First-principles data

When an O atom (bonded to 1 Ga and 2 Zn; 3.46 Å from the defect) at an O vacancy (charge 0; the missing O was bonded to 1 In, 1 Ga and 2 Zn; nearest metals Ga at 1.6 Å, Zn at 1.8 Å, In at 2.2 Å, Zn at 2.6 Å and Ga at 3.5 Å) in low-density amorphous InGaZnO$_4$ (5.53 g/cm³) is calculated with DFT (r2SCAN) (remark: such values missed their lab check; a learned potential made the glass), the ¹⁷O quadrupolar coupling constant C_Q is 4.63 MHz and the asymmetry parameter of the nuclear quadrupole interaction is 0.29. We ran HSE06 on r2SCAN geometries on an O atom (bonded to 4 Zn; 2.43 Å from the defect) at an O vacancy (charge 0; the missing O was bonded to 1 In, 1 Ga and 2 Zn; nearest metals Ga at 1.5 Å, Zn at 1.5 Å, Zn at 2.3 Å, In at 2.7 Å and Ga at 3.4 Å) in a-InGaZnO (In:Ga:Zn = 1:3:2) (remark: such values missed their lab check; a learned potential made the glass) and found that its ¹⁷O quadrupolar coupling constant C_Q is 2.91 MHz.